First-principles data

formula; symmetry; system; theory; remark; result
4H-SiC (P63mc) with B on 2.78% of the Si sites (1.3×10²¹ cm⁻³); -; periodic array of neutral dopants, site beside 4 C (hexagonal), at the undoped r2SCAN lattice, site symmetry 3m, no spin-orbit coupling; HSE06 on r2SCAN geometries; "this method missed its lab check; another form is close in energy, and other methods may prefer it"; "c-axis optical effective mass of the pure host with the Fermi level rigidly shifted to give the same hole density 0.937 m₀; optical effective mass perpendicular to the c axis of the undoped host in the rigid-band approximation at the same hole concentration 1.08 m₀"
lone Mo adatom on two epitaxial Ru monolayers strained to the in-plane lattice of the underlying Cu(111); -; -; DFT (PBEsol); "not checked against measurements; the adatom is partly embedded, or the surface buckles under it; probably depends on the cell's size; the added element's arrangement is assumed"; "minimum activation energy for surface diffusion by hopping 0.783 eV; barrier for replacement of a surface-layer atom by the adatom (exchange process) 1.431 eV"
gaseous SnMe(OH)3; -; name: trihydroxo(methyl)tin; ωB97X-D3(BJ); -; "r(Sn-C) 2.101 Å; Sn–O interatomic distance (central atom to ligand) 1.958 Å; C–Sn–O interatomic angle 113 degrees; oxygen–tin–oxygen angle 106 degrees"
substitutional Cu impurity at a lattice site 4.2 Å beneath the (0001) surface of Ru; -; -; rev-vdW-DF2; -; "height h of Cu above the top atoms of the bare surface -4.22 Å; distance of Cu from the ideal lattice position 0.03 Å; d_min(Cu–Ru) 2.66 Å; q_Bader(Cu) 0.05 e; maximum atomic displacement d_max in the host 0.03 Å"
second transition state in the aqueous cleavage of the Sn-O bond of Sn(OH)3-OIn(OH)2(H2O) (a cluster model of an oxide of In, Ga, Zn or Sn, such as IGZO or ITO) by HF2⁻; -; "3 further explicit waters, etchant at 1 mol/L, a path on which the metal first binds the new group; at this point: Sn-F forms"; B3LYP-D4/C-PCM; -; "length of the Sn–O bond to the leaving group 2.127 Å; imaginary frequency (absolute value) 97 cm-1; bond-forming Sn–F distance 3.027 Å; angle between the forming bond and the leaving-group bond 79 degrees"
gas-phase reaction GaH2(nPr) → GaH + C3H8; -; -; transition-state theory on ωB97M(2)//PBE0-D3(BJ); not checked against measurements; "log10 of the high-pressure-limit unimolecular rate constant k∞ in s⁻¹ at 200 °C -13.5; log10 of the high-pressure-limit unimolecular rate constant k∞ in s⁻¹ at 300 °C -8.8; log10 of the high-pressure-limit unimolecular rate constant k∞ in s⁻¹ at 400 °C -5.6"
a-Si3N4 with 4.3 NH2/nm² and 4.3 NH/nm²; -; "reaction Mo(cht)(CO)3 → Mo(cht)(CO)2* + CO (Mo(cht)(CO)3 = tricarbonyl(cycloheptatriene)molybdenum) at a full inhibitor layer of acetic acid (bound by AcOH + NH2* → C2H3O2* + NH3; 4.3 per nm²), less one molecule per cell,, surface cell area 1.16 nm², p = 10 Pa"; transition-state theory on r2SCAN+rVV10; "not checked against measurements; its edge-sharing tetrahedra may be unusually reactive; one patch of a glass that a learned potential made; the slab has a lower form; with estimated vibrations"; "common logarithm of the net per-site reaction rate in s⁻¹ at 150 °C, competition from other reactions ignored -12.0; common logarithm of the net per-site reaction rate in s⁻¹ at 250 °C, competition from other reactions ignored -10.0; common logarithm of the net per-site reaction rate in s⁻¹ at 350 °C, competition from other reactions ignored -8.6"
amorphous SiO2 with 4.1 OH per nm²; -; "reaction O-H* + RuO4 → O-RuO3(OH)* at a full inhibitor layer of octylphosphonic acid (bound by OctPO3H2 + OH* → PC8H18O3* + H2O; 4.1 per nm²), less one molecule per cell,, 1.45 nm² cell"; r2SCAN+rVV10; "not checked against measurements; an unconfirmed saddle; one patch of a glass that a learned potential made; the reference layer relaxed to a lower form; the slab has a lower form"; "ΔETS (vs. separated reactants) 0.82 eV; barrier height measured from the adsorbed state 1.43 eV; ETS(inhibited) − ETS(uninhibited), each at its best site 0.19 eV"
InGaZnO4; P2/m; F on O's site next to interstitial F, Ga and Zn ordered in rows, charge +2, spin 1, on the O site with 2 Ga and 2 Zn at a mean 1.99 Å, about C1 symmetry, nucleus: O with 1 Ga at 1.90 Å and 2 Zn at 2.00 Å, 6.61 Å from the atom with the most spin; HSE06 hybrid DFT; the defect's images may have set the spin's place; "oxygen-17 hyperfine interaction tensor eigenvalue closest to zero 2.30 MHz; ¹⁷O A-tensor eigenvalue of intermediate magnitude 2.61 MHz; largest-magnitude principal value of the ¹⁷O hyperfine tensor -107 MHz; A_iso^core(¹⁷O) 31.4 MHz"
NiAl; Pm-3m; free-standing 3.06 nm thick (111) film, 37 atomic layers, both faces Al-terminated, 300 K, current along [1-21]; r2SCAN meta-GGA; not checked against measurements; "ballistic conductance per width G/W at -0.2 eV relative to the Fermi level 28.2 G₀/nm; ballistic conductance per width G/W at -0.1 eV relative to the Fermi level 26.5 G₀/nm; ballistic conductance per width G/W at +0.1 eV relative to the Fermi level 28.0 G₀/nm; ballistic conductance per width G/W at +0.2 eV relative to the Fermi level 26.8 G₀/nm"
the gas-phase dissociation GeHI2 → GeHI + I; -; -; PBE0-D3(BJ)//ωB97X-D3(BJ); not checked against measurements; bond dissociation energy at 0 K 1.59 eV
amorphous In-Zn oxide (In:Zn = 1:5); -; "O atom (bonded to 4 Zn; 3.64 Å from the defect) at interstitial H (charge -1; as H on metal; nearest metals Zn at 1.6 Å, Zn at 1.9 Å, Zn at 2.4 Å, Zn at 2.4 Å and Zn at 2.9 Å)"; HSE06 on r2SCAN geometries; "such values missed their lab check; a learned potential made the glass; usually not the lowest form at this charge"; C_Q (e²qQ/h) of ¹⁷O 3.41 MHz
PtAl; P213; Al vacancy; RPBE + dilute-defect thermodynamics; not checked against measurements; low-temperature effective formation energy at exact stoichiometry 1.49 eV
uncovered (110) face of molybdenum; -; "surface Mo atom (bonded to 10 Mo, and to O of the adsorbate; 0.1 Å above the adsorbate-free surface's top heavy atom; one of 2 alike) beside intact adsorbed acetylacetone (enol), areal coverage of 0.89 per square nanometer"; r2SCAN ΔSCF on r2SCAN+rVV10 geometries; its lab check passed, but had no case like this; "Fermi-referenced Mo 3d5/2 XPS binding energy calibrated to a single measured peak 227.91 eV; binding energy offset of the molybdenum 3d5/2 photoemission peak from the substrate's own peak 0.01 eV; initial-state Mo 3d5/2 chemical shift referenced to the substrate signal 0.17 eV; screening component of the substrate-referenced molybdenum 3d5/2 binding-energy shift -0.16 eV"
otherwise H-covered Si(001)-2×1 with rebonded SB steps; -; reaction GeH3CH3(g) → GeH2CH3* + H* (dissociative adsorption) at two neighbouring rebonded atoms at a step's foot (bare Si and bare Si), 4.73 nm² cell; rev-vdW-DF2//r2SCAN+rVV10; r2SCAN+rVV10 missed its lab check on barriers; "ΔE‡ (from the adsorbed state) 0.09 eV; relative energy of the transition state (zero = separated reactants) -0.50 eV; activation energy of the reverse reaction 2.16 eV; overall kinetic barrier (largest cumulative energy climb between any state and a later one) 0.09 eV"
bare Ir(111); -; "Si atom (in C2H6ClSi; bonded to 2 C and Cl, and to Ir of the surface) of reacted SiMe2Cl2 (split into C2H6ClSi (on Ir) and Cl (on Ir)), coverage 0.98 per nm²"; RPBE ΔSCF on r2SCAN+rVV10 geometries; "its lab check passed, but had no case like this; other products may be lower"; Fermi-referenced Si 2p3/2 XPS binding energy calibrated to a single measured peak 100.02 eV